First-principles data

At the r2SCAN level, B19 TiAu(100) in Pmma, #51 (4.6-Å-thick slab) shows a DOS near EF (about ±0.2 eV) of 0.962 states/eV per atom, a degree of spin polarisation around EF of 42.85 % and a largest local spin magnetic moment μ_spin of 1.326 μB.
According to r2SCAN, Hg substituting for Cd in CdZn4SeTe4 in Cm (1 in 5) has a substitutional energy of 0.87 eV.
According to MS-B86bl, Ir4Ni(10-11) in R-3m, #166 (9.3-Å-thick slab) has a DOS near EF (about ±0.2 eV) of 1.356 states/eV per atom.
At the r2SCAN+D3(BJ)-ATM level, a titanium substitutional on yttrium (Ti_Y) (9-fold site) in Y2I3 in C2/m, #12 (1-in-12 replacement) shows a calculated widest band gap in the vicinity of the Fermi level of 0.673 eV and a calculated highest occupied to lowest unoccupied eigenvalue gap of 0.673 eV.
According to r2SCAN, ordered Cd0.5Zn0.5SiAs2 in I-4, #82 has a compression modulus of 73 GPa.
According to HSEsol, ordered AgCl0.5Br0.5(010) in Fmm2, #42 (11.8-Å-thick slab) has an ionization potential of 7.02 eV.
At the r2SCAN level, Mg2AgInS4(010) in Cm, #8 (10.1-Å-thick slab) shows an ionization potential of 5.69 eV.
According to r2SCAN, an arsenic substitutional on germanium (As_Ge) (site 2 of 2) in Y2Ge in P31m, #157 (1-in-9 replacement) has a substitutional energy of -1.00 eV.
According to r2SCAN, a zinc substitutional on mercury (Zn_Hg) (site 1 of 2) in LiHg2AlSe4 in I-4, #82 (1-in-10 replacement) has a lattice constant a of 5.895 Å, a c-axis length of 11.80 Å, an average distance from the impurity site to the 4 nearest atoms of 2.475 Å and an atomic volume change ΔΩ/Ω0 of -1.314 %.
According to HSE06, a film, in (110) orientation, of MnAu8Cu2 (≈8-Å-thick layer with the outermost Au substituted by Pd, indices in the ordered crystal's lattice basis) has a net spin moment of 0.43 μB/atom.
At the r2SCAN+rVV10 level, post-perovskite MgSiO3(110) (10.3-Å-thick slab) shows a conduction band minimum below the vacuum level of 2.18 eV.
According to SG4, the (100) surface of Ta2Co in I4/mcm (9.1 Å film) (remark: doubtful: it includes the strain energy of another functional's geometry) has a surface formation energy of 3.32 J/m2.
At the LDA level, Ba2SnTe3(11-20) in P-3m1, #164 (11.9-Å-thick slab) shows a conduction band minimum below the vacuum level of 3.09 eV.
At the r2SCAN level, the (11-20) surface of BaSrRhGe in R3m (6.5 Å film) shows an average nearest-neighbor distance of 2.767 Å, a height difference between the highest and lowest nuclei in the film of 5.044 Å and a minimum distance between any two atoms of 2.362 Å.
At the r2SCAN level, Ti3RhZn2(110) in P4mm, #99 (6.6-Å-thick slab) shows a work function φ of 4.57 eV.
At the HSE06 level, a film, in (110) orientation, of Hf2Au3Cu (thickness ≈ 7 Å, Hg substituted for the outermost Au) shows a DOS near EF (about ±0.2 eV) of 0.234 states/eV per atom.
At the HSE06 level, a tin substitutional on indium (Sn_In) (9-fold site) in La3NiIn5 in P31m, #157 (1-in-15 replacement) shows a substitutional energy of -0.39 eV.
According to PBEsol, Pb substituting for Mg (13-fold site) in Mg2Hf2Pt3 in R3m (1 in 8) has a substitutional energy of 1.50 eV.
According to PET-MAD-S 1.6 (machine-learned potential), Zn2SiF8 in C2/m, #12 has a V/N of 10.8 Å³/atom.
At the r2SCAN level, Zr2FeSi2(010) in C2/m, #12 (5.8-Å-thick slab) shows a work function φ of 4.09 eV.
At the r2SCAN level, Si substituting for Bi in cubic K3Bi in Fm-3m (1 in 8) shows a substitutional energy of 3.12 eV.
At the PET-OMat-S (machine-learned potential) level, V2ZnN(11-20) in R-3m, #166 (5.7-Å-thick slab) shows a surface formation energy of 2.10 J/m2.
According to HSE06, an antimony substitutional on gold (Sb_Au) in Ti3AuH3 in Pm-3n, #223 (1-in-4 replacement) has a substitutional energy of 0.20 eV.
According to MACE-MPA-0 (machine-learned potential), BaSr2TeS2 in Cc, #9 has a shear modulus (VRH average) of 23.64 GPa, a modulus of elasticity (Hill average) of 58.71 GPa, a highest Γ-point phonon frequency of the simulation cell of 210.7 cm⁻¹, an enthalpy of mixing ΔH_mix from the C2/c end members BaSr2S3 and BaSr2Te3 of 38.30 meV per atom, a Poisson's ratio (Voigt–Reuss–Hill average) of 0.242 and a longitudinal sound velocity vl (polycrystalline) of 4.074 km/s.
At the PBEsol level, a zinc substitutional on indium (Zn_In) in Sc2InAlC in P4/mmm, #123 (dopant: Zn, 12.5%) shows a DOS near EF (about ±0.4 eV) of 0.307 states/eV per atom.
According to PET-MAD-S 1.6 (machine-learned potential), YSc3Al2N6 in Pm has a shear modulus (VRH average) of 96.01 GPa, a modulus of elasticity (Hill average) of 235.1 GPa, a highest Γ-point phonon frequency of the simulation cell of 751.0 cm⁻¹, an enthalpy of mixing ΔH_mix from the P2/m end members YSc5N6 and YAl5N6 of 77.02 meV per atom, a Poisson's ratio (Voigt–Reuss–Hill average) of 0.224 and a longitudinal sound velocity vl (polycrystalline) of 7.900 km/s.
At the r2SCAN+SOC level, a neutral molybdenum monovacancy (V_Mo) (next to 8 W) in TaW3Mo4 in Pmmm, #47 (supercell size: 32 atoms) shows a DOS near EF (about ±0.4 eV) of 0.474 states/eV per atom.
According to r2SCAN, BiTeS(110) in C2/m, #12 (8.2-Å-thick slab) (remark: doubtful: so small a gap may close between the k-points) has a calculated energy gap of 0.02 eV.
At the LDA level, an indium substitutional on magnesium (In_Mg) (13-fold site) in Mg6YAg4 in P-6m2, #187 (1-in-18 replacement) shows a DOS near EF (about ±0.4 eV) of 0.438 states/eV per atom.
According to r2SCAN, the (100) surface of HCdOF in Pmn21 (12.1 Å film) has a surface formation energy of 0.75 J/m2.
According to r2SCAN, a film, in (100) orientation, of BaZnAl3 (thickness ≈ 13 Å, Mg substituted for the outermost Zn) has a DOS near EF (about ±0.2 eV) of 0.400 states/eV per atom.
According to r2SCAN+D3(BJ), a neutral W interstitial in W2S3Se in Pc (48-atom cell, from the pure elements) has a defect formation energy of 5.13 eV.